{"compound": "trigonal Al2GaNi2", "space_group": "P-3m1, No. 164", "method": "r2SCAN meta-GGA", "reflection dip wavelength λ_dip [nm]": 420, "reflectance at the dip [%]": 40}